DFT (LDA) predicts that Ca2Pd3Sn2 (R3m) has a formation energy of -0.75 eV per atom. RPA@r2SCAN predicts that orthorhombic SnHfO$_4$ (No. 65) has a formation energy of -2.83 eV per atom. DFT-HSE06 gives orthorhombic dipotassium telluride (No. 63) a computed direct band gap of 1.933 eV. DFT-PBEsol gives zinc-blende MgSe (F-43m) a Tr(κ$_L$)/3 at room temperature of 18.39 W m⁻¹ K⁻¹ and a κ$_l$,avg (300 K, no isotope scattering) of 19.67 W m⁻¹ K⁻¹. PBEsol+DMFT gives tetragonal InTi$_2$ZrB (No. 123) a max. long-lived d moment (PM state) of 0.203 μB, a maximum instantaneous local moment of a d shell of 1.606 μB and a mass enhancement factor of 1.208. DFT-r2SCAN gives spinel cadmium indium oxide (No. 227) ((110) in-plane biaxial strain of +1%) a wavenumber of the lowest-lying optical phonon at the Brillouin zone centre (negative if imaginary) of 84.37 cm^-1, an average high-frequency dielectric constant of 4.411 and a long-wavelength refractive index n$_∞$ averaged over polarisation directions of 2.100. DFT-HSE06 gives trigonal Sn$_3$C (No. 164) a formation energy of 0.61 eV per atom. MACE-MPA-0 (machine-learned potential) gives cubic Lu$_2$SrS$_4$ (No. 227) a wavenumber of the lowest-lying optical phonon at the Brillouin zone centre (negative if imaginary) of 45.33 cm^-1. DFT-r2SCAN predicts that tetragonal In$_2$La$_3$ (No. 139) (remark: doubtful: it relaxed to a cell whose proportions differ from the given one's by over 8%) has an unscreened plasma energy averaged over polarisation directions of 3.707 eV, an ab-plane unscreened plasma frequency of 4.161 eV, an unscreened plasma frequency along c of 2.568 eV, a direction-averaged resistivity scaling figure of merit (ρ$_{0λ}$) of 14.56 10⁻¹⁶ Ω m², a ρ$_{0λ}$ within the basal plane of 11.42 10⁻¹⁶ Ω m² and a ρλ along the c-axis of 32.32 10⁻¹⁶ Ω m². DFT (LDA) predicts that orthorhombic Al$_2$Se$_2$Te (No. 71) has a bulk modulus B of 53 GPa. DFT-HSE06 predicts that monoclinic ordered LaTa$_{0.5}$Nb$_{0.5}$S$_4$ (No. 5) has a computed energy gap of 1.29 eV. r2SCAN-L gives tetragonal Hf$_4$AlN$_4$ (No. 87) an atomic volume of 12.2 Å³/atom. DFT-HSE06 gives monoclinic VMg$_3$O$_4$ (No. 13) ((100) in-plane biaxial strain of -1.2%) an atomic volume of 9.3 Å³/atom. RS-DDH gives trigonal Ga$_3$PAs$_2$ (No. 156) (+1.5% strain along [0001], no Poisson relaxation) a computed direct band gap of 1.200 eV. DFT-PBEsol gives tetragonal AuLiRh$_6$Pt$_4$ (No. 139) (remark: without LO-TO splitting) a highest Γ-point phonon frequency of 381 cm^-1. DFT-PBEsol gives trigonal SnNaKF$_6$ (No. 149) a wavenumber of the lowest-lying optical phonon at the Brillouin zone centre (negative if imaginary) of 65.84 cm^-1, an average high-frequency dielectric constant of 1.884, a long-wavelength refractive index n$_∞$ averaged over polarisation directions of 1.373 and an optical birefringence (extraordinary minus ordinary) of -0.017.